At the TM level, zinc gallium telluride (ZnGa2Te4) (R-3m, #166) (remark: doubtful: the gap is so narrow that the bands may be crossed or inverted) shows a calculated band gap of 0.11 eV. In experiments on ZnGa2Te4 (defect chalcopyrite, I-4), the band gap is 1.35 eV (298 K, structure uncertain). According to SevenNet-0 (machine-learned potential), K2TaNb5O16 (P1) (remark: without LO-TO splitting) has a highest zone-center phonon frequency of 864 cm-1. At the DFT (r2SCAN) level, RbICl (P-1, #2) shows a formation energy of -1.57 eV/atom. According to DFT (r2SCAN), LiClF2 (R-3m, #166) (remark: doubtful: two programs disagree under PBEsol) has a lattice constant c of 16.89 Å. According to DFT (PBEsol), zinc silicon nitride (ZnSiN2) (R-3m, #166) (uniaxial [0001] strain of +1%) has an energy relative to the unstrained cell of 1.073 meV/atom and a uniaxial stress, positive in tension of 4.644 GPa. According to r2SCAN+SOC, Ti2Ge (P6_3/mmc, #194) (lattice parameters set to Ti2Sn values) has a net magnetic moment of 0.04 μB/atom. At the PBEsol+SOC level, Ni2CuZn (C2/m, #12) (lattice parameters set to Ir2CuZn values) shows a density of states within about 0.2 eV of the Fermi level of 0.870 states/eV per atom, a largest spin moment on one atom of 0.126 μB and a largest orbital moment on one atom, in size of 0.013 μB. According to OFR2, TaPt (Amm2, #38) has a formation energy of -0.52 eV/atom.